DFT results

According to rev-vdW-DF2, an adlayer of EtCp on Mo(110) (A = 1.12 nm²) (remark: not checked against measurements; at best metastable in rev-vdW-DF2; a forced packing, past saturation) has an average formation energy per adsorbate at a coverage of 4.5 nm⁻², relative to gas-phase CH4 and H2 of 5.96 eV. According to r²SCAN+rVV10//rev-vdW-DF2, Al(CH3) adlayer on the Al/Ni-terminated NiAl(110) surface (A = 0.94 nm²) (remark: not checked against measurements) has an average formation energy per adsorbate at a coverage of 7.5 nm⁻², relative to bulk Al and gas-phase CH4 and H2 of -0.40 eV, an average formation energy per adsorbate at a coverage of 8.5 nm⁻², relative to bulk Al and gas-phase CH4 and H2 of -0.34 eV and an average formation energy per adsorbate at a coverage of 9.6 nm⁻², relative to bulk Al and gas-phase CH4 and H2 of -0.10 eV. According to optB88-vdW//rev-vdW-DF2, a layer of Br(ads) on (Mo,N)-terminated β-Mo2N(001) (A = 1.08 nm²) (remark: not checked against measurements) has an average formation energy per adsorbate at a coverage of 8.3 nm⁻², relative to gas-phase Br2 of -2.13 eV, an average formation energy per adsorbate at a coverage of 9.3 nm⁻², relative to gas-phase Br2 of -2.02 eV and an average formation energy per adsorbate at a coverage of 11.1 nm⁻², relative to gas-phase Br2 of -1.58 eV. According to optB88-vdW//rev-vdW-DF2, the SiF adlayer on the Si-terminated TaSi2(10-12) surface (A = 1.53 nm²) (remark: not checked against measurements; the surface itself rearranges) has an average formation energy per adsorbate at a coverage of 11.8 nm⁻², relative to gas-phase HF, SiH4 and H2 of -1.23 eV and an average formation energy per adsorbate at a coverage of 13.1 nm⁻², relative to gas-phase HF, SiH4 and H2 of -1.11 eV. At the r²SCAN+rVV10//rev-vdW-DF2 level, Cl-covered Mo3Si(110) surface with Si termination (atomic Cl adlayer) (A = 1.35 nm²) (remark: not checked against measurements) shows an average formation energy per adsorbate at a coverage of 0.7 nm⁻², relative to gas-phase Cl2 of -2.04 eV, an average formation energy per adsorbate at a coverage of 3.0 nm⁻², relative to gas-phase Cl2 of -2.08 eV, an average formation energy per adsorbate at a coverage of 4.4 nm⁻², relative to gas-phase Cl2 of -2.07 eV, an average formation energy per adsorbate at a coverage of 5.9 nm⁻², relative to gas-phase Cl2 of -2.09 eV, an average formation energy per adsorbate at a coverage of 7.4 nm⁻², relative to gas-phase Cl2 of -2.06 eV and an average formation energy per adsorbate at a coverage of 8.9 nm⁻², relative to gas-phase Cl2 of -1.96 eV. At the rev-vdW-DF2 level, an adlayer of CH3O on Si-terminated tetragonal WSi2(112) (1.24 nm² cell) (remark: not checked against measurements) shows an average formation energy per adsorbate at a coverage of 0.8 nm⁻², relative to gas-phase CH4, H2O and H2 of -0.39 eV, an average formation energy per adsorbate at a coverage of 2.4 nm⁻², relative to gas-phase CH4, H2O and H2 of -0.37 eV and an average formation energy per adsorbate at a coverage of 4.8 nm⁻², relative to gas-phase CH4, H2O and H2 of -0.37 eV. According to rev-vdW-DF2, CH3CH(CH3)O adlayer on the N/Ti-terminated TiN(100) surface (A = 1.07 nm²) (remark: not checked against measurements; lies above a mixture of thinner and denser layers in rev-vdW-DF2) has an average formation energy per adsorbate at a coverage of 1.9 nm⁻², relative to gas-phase CH4, H2O and H2 of 0.78 eV and an average formation energy per adsorbate at a coverage of 2.8 nm⁻², relative to gas-phase CH4, H2O and H2 of 0.74 eV. According to rev-vdW-DF2, N(CH3)2 overlayer on CsCl-structured RuSi(110) with both Ru and Si exposed (A = 0.97 nm²) (remark: not checked against measurements; at best metastable in rev-vdW-DF2; a forced packing, past saturation) has an average formation energy per adsorbate at a coverage of 8.2 nm⁻², relative to gas-phase CH4, NH3 and H2 of 4.20 eV. At the rev-vdW-DF2 level, CN adsorbed on Ni(111) (A = 0.85 nm²) (remark: not checked against measurements; the surface itself rearranges; at best metastable in rev-vdW-DF2) shows an average formation energy per adsorbate at a coverage of 10.6 nm⁻², relative to gas-phase CH4, NH3 and H2 of 2.88 eV. At the rev-vdW-DF2 level, the CH3O adlayer on the Si-terminated CoSi2(111) surface (A = 1.12 nm²) (remark: not checked against measurements; the surface itself rearranges; may be far too high, as forms that rebuild the surface were set aside) shows an average formation energy per adsorbate at a coverage of 11.7 nm⁻², relative to gas-phase CH4, H2O and H2 of 0.69 eV and an average formation energy per adsorbate at a coverage of 12.6 nm⁻², relative to gas-phase CH4, H2O and H2 of 0.92 eV. At the r²SCAN+rVV10//rev-vdW-DF2 level, an adlayer of OH on Si-terminated C54-TiSi2(111) (1.36 nm² cell) (remark: not checked against measurements; the surface itself rearranges; at best metastable in rev-vdW-DF2; lies above a mixture of thinner and denser layers in rev-vdW-DF2; may be far too high, as forms that rebuild the surface were set aside) shows an average formation energy per adsorbate at a coverage of 16.1 nm⁻², relative to gas-phase H2O and H2 of -1.05 eV. According to r²SCAN+rVV10//rev-vdW-DF2, an adlayer of CH3O on Sc/Si-terminated ScSi(010) (axes c < a < b) (1.16 nm² cell) (remark: not checked against measurements; the program warned about an electronic state) has an average formation energy per adsorbate at a coverage of 4.3 nm⁻², relative to gas-phase CH4, H2O and H2 of -0.66 eV, an average formation energy per adsorbate at a coverage of 6.0 nm⁻², relative to gas-phase CH4, H2O and H2 of -0.58 eV and an average formation energy per adsorbate at a coverage of 6.9 nm⁻², relative to gas-phase CH4, H2O and H2 of -0.56 eV. According to RPBE//rev-vdW-DF2, an adlayer of atomic F on Si-terminated MnP-type RhSi(011) (axes b < a < c) (1.58 nm² cell) (remark: not checked against measurements; the surface itself rearranges; lies above a mixture of thinner and denser layers in rev-vdW-DF2; may be far too high, as forms that rebuild the surface were set aside) has an average formation energy per adsorbate at a coverage of 10.1 nm⁻², relative to gas-phase F2 of -3.40 eV. At the rev-vdW-DF2 level, an adlayer of EtCp on Si-terminated IrSi(011) (axes b < a < c) (1.57 nm² cell) (remark: not checked against measurements) shows an average formation energy per adsorbate at a coverage of 0.6 nm⁻², relative to gas-phase CH4 and H2 of 5.79 eV, an average formation energy per adsorbate at a coverage of 1.3 nm⁻², relative to gas-phase CH4 and H2 of 5.76 eV, an average formation energy per adsorbate at a coverage of 1.9 nm⁻², relative to gas-phase CH4 and H2 of 5.76 eV, an average formation energy per adsorbate at a coverage of 2.5 nm⁻², relative to gas-phase CH4 and H2 of 5.74 eV, an average formation energy per adsorbate at a coverage of 3.2 nm⁻², relative to gas-phase CH4 and H2 of 5.97 eV and an average formation energy per adsorbate at a coverage of 3.8 nm⁻², relative to gas-phase CH4 and H2 of 6.21 eV. At the rev-vdW-DF2 level, the CH3O adlayer on the Al-terminated Al3Ti(110) surface (A = 1.4 nm²) (remark: not checked against measurements) shows an average formation energy per adsorbate at a coverage of 0.7 nm⁻², relative to gas-phase CH4, H2O and H2 of -0.27 eV, an average formation energy per adsorbate at a coverage of 2.9 nm⁻², relative to gas-phase CH4, H2O and H2 of -0.35 eV, an average formation energy per adsorbate at a coverage of 4.3 nm⁻², relative to gas-phase CH4, H2O and H2 of -0.30 eV, an average formation energy per adsorbate at a coverage of 5.7 nm⁻², relative to gas-phase CH4, H2O and H2 of -0.26 eV and an average formation energy per adsorbate at a coverage of 7.1 nm⁻², relative to gas-phase CH4, H2O and H2 of -0.23 eV. At the optB88-vdW//rev-vdW-DF2 level, an adlayer of CuCp on Cu(111) (A = 0.9 nm²) (remark: not checked against measurements; lies above a mixture of thinner and denser layers in rev-vdW-DF2) shows an average formation energy per adsorbate at a coverage of 2.2 nm⁻², relative to bulk Cu and gas-phase CH4 and H2 of 5.68 eV. According to rev-vdW-DF2, CHC adlayer/MoSi2(10-11) (hexagonal phase, Si-terminated) (A = 1.07 nm²) (remark: not checked against measurements) has an average formation energy per adsorbate at a coverage of 0.9 nm⁻², relative to gas-phase CH4 and H2 of 2.29 eV, an average formation energy per adsorbate at a coverage of 1.9 nm⁻², relative to gas-phase CH4 and H2 of 2.41 eV, an average formation energy per adsorbate at a coverage of 2.8 nm⁻², relative to gas-phase CH4 and H2 of 2.58 eV, an average formation energy per adsorbate at a coverage of 4.7 nm⁻², relative to gas-phase CH4 and H2 of 2.74 eV and an average formation energy per adsorbate at a coverage of 6.6 nm⁻², relative to gas-phase CH4 and H2 of 2.95 eV. According to rev-vdW-DF2, a cyclopentadienyl adlayer on Si-terminated NbSi2(10-12) (A = 1.53 nm²) (remark: not checked against measurements) has an average formation energy per adsorbate at a coverage of 4.6 nm⁻², relative to gas-phase CH4 and H2 of 5.65 eV. According to RPBE//rev-vdW-DF2, an adlayer of atomic Si on Si-terminated PtSi(011) (axes b < a < c) (A = 1.58 nm²) (remark: not checked against measurements) has an average formation energy per adsorbate at a coverage of 0.6 nm⁻², relative to gas-phase SiH4 and H2 of 0.24 eV, an average formation energy per adsorbate at a coverage of 10.1 nm⁻², relative to gas-phase SiH4 and H2 of 0.10 eV, an average formation energy per adsorbate at a coverage of 12.7 nm⁻², relative to gas-phase SiH4 and H2 of 0.14 eV and an average formation energy per adsorbate at a coverage of 15.8 nm⁻², relative to gas-phase SiH4 and H2 of 0.17 eV. At the rev-vdW-DF2 level, an adlayer of CN on Al/Co-terminated CoAl(110) (0.91 nm² cell) (remark: not checked against measurements; the surface itself rearranges; at best metastable in rev-vdW-DF2) shows an average formation energy per adsorbate at a coverage of 7.7 nm⁻², relative to gas-phase CH4, NH3 and H2 of 2.05 eV and an average formation energy per adsorbate at a coverage of 9.9 nm⁻², relative to gas-phase CH4, NH3 and H2 of 2.49 eV. At the optB88-vdW//rev-vdW-DF2 level, C adatom layer on CoSi(100) terminated by both Co and Si atoms (A = 1.17 nm²) (remark: not checked against measurements; the surface itself rearranges; may be far too high, as forms that rebuild the surface were set aside) shows an average formation energy per adsorbate at a coverage of 10.2 nm⁻², relative to gas-phase CH4 and H2 of 2.62 eV. At the r²SCAN+rVV10//rev-vdW-DF2 level, C adlayer on the W(110) surface (A = 1.14 nm²) (remark: lies above a mixture of thinner and denser layers in rev-vdW-DF2) shows an average formation energy per adsorbate at a coverage of 5.3 nm⁻², relative to gas-phase CH4 and H2 of 0.81 eV. According to r²SCAN+rVV10//rev-vdW-DF2, a layer of adsorbed CH3C on Si-terminated TiSi(210) (lattice parameters b < c < a) (A = 0.97 nm²) (remark: not checked against measurements) has an average formation energy per adsorbate at a coverage of 1.0 nm⁻², relative to gas-phase CH4 and H2 of 1.85 eV, an average formation energy per adsorbate at a coverage of 2.1 nm⁻², relative to gas-phase CH4 and H2 of 1.86 eV, an average formation energy per adsorbate at a coverage of 3.1 nm⁻², relative to gas-phase CH4 and H2 of 1.86 eV, an average formation energy per adsorbate at a coverage of 4.1 nm⁻², relative to gas-phase CH4 and H2 of 1.86 eV, an average formation energy per adsorbate at a coverage of 5.1 nm⁻², relative to gas-phase CH4 and H2 of 2.00 eV and an average formation energy per adsorbate at a coverage of 6.2 nm⁻², relative to gas-phase CH4 and H2 of 2.08 eV. According to RPBE//rev-vdW-DF2, C2H5 adsorbed on Rh(111) (A = 1.01 nm²) has an average formation energy per adsorbate at a coverage of 1.0 nm⁻², relative to gas-phase CH4 and H2 of 1.75 eV, an average formation energy per adsorbate at a coverage of 2.0 nm⁻², relative to gas-phase CH4 and H2 of 1.76 eV, an average formation energy per adsorbate at a coverage of 3.0 nm⁻², relative to gas-phase CH4 and H2 of 1.77 eV, an average formation energy per adsorbate at a coverage of 4.0 nm⁻², relative to gas-phase CH4 and H2 of 1.77 eV, an average formation energy per adsorbate at a coverage of 5.0 nm⁻², relative to gas-phase CH4 and H2 of 1.92 eV and an average formation energy per adsorbate at a coverage of 6.0 nm⁻², relative to gas-phase CH4 and H2 of 2.09 eV.